First-principles data

Ca(ClO2)2 [C2]
functional: HSE06, on the structure from r2SCAN, of the electrons alone, at long wavelengths
birefringence at the HSE06 level: 0.199
index of refraction calculated with HSE06: 1.591

Zr2V12P7 [P-6, #174]
functional: PBEsol
formation energy: -1.0 eV/atom

Na3Sc(BO3)2 [P-1]
functional: r2SCAN
ε_∞: 2.84
min. optical phonon freq.: 110 cm^-1
wavenumber of the highest vibrational mode at the Brillouin zone center with TO–LO splitting: 1405 cm^-1
1/ε_∞ − 1/ε_0: 0.248

NaHSe [P63mc, #186]
functional: r2SCAN
formation energy: -0.6 eV/atom
measured: NaHSe (phase not stated): formation enthalpy = -27.8 kcal/mol (298 K)